DFT results

- GaN, (Mn_Ga–Mg_Ga) defect complex, charge +1, spin 1, about Cs symmetry, nucleus: Mn with 4 N at 1.76 to 1.82 Å, part of the defect and with the most spin: hybrid DFT (HSE06) (remark: transition-metal guests' couplings missed their lab check; the orbital term is left out, and may be large) ⁵⁵Mn A-tensor principal component (smallest in magnitude) -49.6 MHz, principal value of A(⁵⁵Mn) with the second-largest magnitude -72.5 MHz, ⁵⁵Mn principal hyperfine coupling constant (largest in magnitude) -95.1 MHz, contact hyperfine coupling of manganese-55 arising from core spin polarization -272 MHz